{"compound": "Mo₁₆AgAu", "space_group": "C2/m, no. 12", "system": "uniaxial [100] strain of -0.8%", "method": "DFT (PBEsol)", "density of states within about 0.4 eV of the Fermi level [states/eV per atom]": 0.861, "energy relative to the unstrained cell [meV/atom]": 0.345, "uniaxial stress, positive in tension [GPa]": -0.830}
{"compound": "Au3AlSbBi", "space_group": "P21/m", "method": "TM", "density of states within about 0.4 eV of the Fermi level [states/eV per atom]": 0.373}
{"compound": "La₂Cu₂O₅", "space_group": "Pbam, no. 55", "system": "(001) biaxial strain, ε = -2.4%", "method": "DFT (PBEsol)", "density of states within about 0.4 eV of the Fermi level [states/eV per atom]": 0.240, "mean in-plane stress, positive in tension [GPa]": -6.903}
{"compound": "Ru₂Co₃Si₁₀", "space_group": "R-3m, no. 166", "system": "at 10 GPa", "method": "DFT (PBEsol)", "density of states within about 0.4 eV of the Fermi level [states/eV per atom]": 0.369}
{"compound": "NbMo₃Se₆Te₂", "space_group": "P3m1, no. 156", "system": "at 2 GPa", "method": "vdW-DF-cx", "density of states within about 0.4 eV of the Fermi level [states/eV per atom]": 0.284}
{"compound": "Mo₄Ru₆CoNi", "space_group": "Cm, no. 8", "system": "uniaxial [001] strain of +1.5%", "method": "r2SCAN meta-GGA", "density of states within about 0.4 eV of the Fermi level [states/eV per atom]": 0.998, "energy relative to the unstrained cell [meV/atom]": 2.735, "uniaxial stress, positive in tension [GPa]": 4.342}
{"compound": "Hf₄NbS₈Te₂", "space_group": "P3m1, no. 156", "method": "MVS", "density of states within about 0.4 eV of the Fermi level [states/eV per atom]": 0.278}
{"compound": "Co₂PdSe₄", "space_group": "P1, no. 1", "system": "Cm configuration", "method": "r2SCAN meta-GGA", "density of states within about 0.4 eV of the Fermi level [states/eV per atom]": 0.494, "energy relative to the C2/m order [meV/atom]": 53.76}
{"compound": "PbSnO₃", "space_group": "Fd-3m, no. 227", "system": "at 4 GPa", "method": "DFT-LDA", "density of states within about 0.4 eV of the Fermi level [states/eV per atom]": 0.589}
{"compound": "MoPd₂", "space_group": "Fmmm, no. 69", "system": "keeping the CrPd₂ lattice", "method": "rMGGAC", "density of states within about 0.4 eV of the Fermi level [states/eV per atom]": 0.673}
{"compound": "TaW4MoN6", "space_group": "P-6m2", "system": "+3% biaxial strain in the (11-20) plane", "method": "r2SCAN meta-GGA", "density of states within about 0.4 eV of the Fermi level [states/eV per atom]": 0.504, "mean in-plane stress, positive in tension [GPa]": 20.52}
{"compound": "Cr₆FeCoB₄", "space_group": "Amm2, no. 38", "method": "N12", "density of states within about 0.4 eV of the Fermi level [states/eV per atom]": 0.813}
{"compound": "WCr2PtC", "space_group": "P4/mmm", "system": "on the lattice of WCr2PtN", "method": "TM", "density of states within about 0.4 eV of the Fermi level [states/eV per atom]": 0.781, "largest spin moment on one atom [μB]": 1.335}
{"compound": "Ag₂InNiF₈", "space_group": "P2/m, no. 10", "method": "MS1", "density of states within about 0.4 eV of the Fermi level [states/eV per atom]": 0.296, "spin polarisation near the Fermi level [%]": 77.28, "largest spin moment on one atom [μB]": 1.464}
{"compound": "FeIr₂Al₄", "space_group": "P4₂/mmc, no. 131", "method": "r2SCAN meta-GGA", "density of states within about 0.4 eV of the Fermi level [states/eV per atom]": 0.276, "energy relative to the I4/mmm order [meV/atom]": -9.867}
{"compound": "Cs₂CrClBr₅", "space_group": "I4mm, no. 107", "system": "magnetic moments reversed on every other (110) plane", "method": "MGGAC", "density of states within about 0.4 eV of the Fermi level [states/eV per atom]": 1.361, "spin polarisation near the Fermi level [%]": -1.69, "largest spin moment on one atom [μB]": 2.852}
{"compound": "Mg2Sn5S5Se2", "space_group": "R3m", "system": "-2.4% biaxial strain in the (10-10) plane", "method": "r2SCAN meta-GGA", "density of states within about 0.4 eV of the Fermi level [states/eV per atom]": 0.052, "energy relative to the unstrained cell [meV/atom]": 8.832, "mean in-plane stress, positive in tension [GPa]": -2.578}
{"compound": "Ir2BC", "space_group": "P-6m2", "method": "EV93", "density of states within about 0.4 eV of the Fermi level [states/eV per atom]": 0.443}
{"compound": "TiAlO₃", "space_group": "Pnma, no. 62", "method": "optB88-vdW", "density of states within about 0.4 eV of the Fermi level [states/eV per atom]": 0.411, "spin polarisation near the Fermi level [%]": 96.95, "largest spin moment on one atom [μB]": 0.916}
{"compound": "Ti₈Ir₃Ag", "space_group": "P4/mmm, no. 123", "system": "keeping the Ti₈Co₃Ag lattice", "method": "r2SCAN meta-GGA", "density of states within about 0.4 eV of the Fermi level [states/eV per atom]": 0.459}
{"compound": "AuAgSi₄P₄", "space_group": "P2/c, no. 13", "method": "optPBE-vdW", "density of states within about 0.4 eV of the Fermi level [states/eV per atom]": 0.191}
{"compound": "Zr₃PO", "space_group": "R3, no. 146", "system": "ordering with R3 symmetry, 62% of pairs unlike", "method": "DFT (PBEsol)", "density of states within about 0.4 eV of the Fermi level [states/eV per atom]": 0.518, "energy relative to the R-3 order with 25% unlike pairs [meV/atom]": 38.68}
{"compound": "Au2ZnGa3", "space_group": "P42/mcm", "method": "DFT (PBEsol)", "density of states within about 0.4 eV of the Fermi level [states/eV per atom]": 0.350, "highest zone-centre vibration of the computed cell [cm⁻¹]": 186.3}
{"compound": "Hf₃ScGe₄Sb₄", "space_group": "Pmm2, no. 25", "method": "r2SCAN meta-GGA", "density of states within about 0.4 eV of the Fermi level [states/eV per atom]": 0.389, "energy relative to the I4mm order [meV/atom]": 1.488}
{"compound": "ErMoO4", "space_group": "I41/amd", "method": "r2SCAN+SOC", "remark": "doubtful", "density of states within about 0.4 eV of the Fermi level [states/eV per atom]": 0.714, "largest spin moment on one atom [μB]": 2.596, "largest orbital moment on one atom, in size [μB]": 1.049}
{"compound": "Hf2MoSnTe6S2", "space_group": "P2/m", "method": "rev-vdW-DF2", "density of states within about 0.4 eV of the Fermi level [states/eV per atom]": 0.528, "spin polarisation near the Fermi level [%]": 14.31, "largest spin moment on one atom [μB]": 1.228}
{"compound": "Ti4Cr3C2N5", "space_group": "R3m", "method": "r2SCAN meta-GGA", "density of states within about 0.4 eV of the Fermi level [states/eV per atom]": 0.395, "spin polarisation near the Fermi level [%]": 27.99, "largest spin moment on one atom [μB]": 2.675}
{"compound": "NbHfPt₂Se₈", "space_group": "C2/m, no. 12", "method": "rev-vdW-DF2", "density of states within about 0.4 eV of the Fermi level [states/eV per atom]": 0.298}
{"compound": "ZrCd₂", "space_group": "I4₁/amd, no. 141", "system": "-2.25% biaxial strain parallel to (001), zero out-of-plane strain", "method": "r2SCAN meta-GGA", "density of states within about 0.4 eV of the Fermi level [states/eV per atom]": 0.826, "energy relative to the unstrained cell [meV/atom]": 14.74, "mean in-plane stress, positive in tension [GPa]": -4.765}
{"compound": "Fe₃Cu", "space_group": "Fm-3m, no. 225", "method": "r2SCAN meta-GGA", "density of states within about 0.4 eV of the Fermi level [states/eV per atom]": 0.674, "spin polarisation near the Fermi level [%]": -56.65, "largest spin moment on one atom [μB]": 2.834}
{"compound": "Bi₂SbSe₄", "space_group": "Imma, no. 74", "method": "r2SCAN meta-GGA", "density of states within about 0.4 eV of the Fermi level [states/eV per atom]": 0.338}
{"compound": "Ba₂SrAl₂SnO₉", "space_group": "P-3m1, no. 164", "system": "(0001) biaxial strain, ε = +2.25%", "method": "TM", "remark": "doubtful: the average over energy may be far from the value at the Fermi level itself, and can even change the other way", "density of states within about 0.4 eV of the Fermi level [states/eV per atom]": 0.685}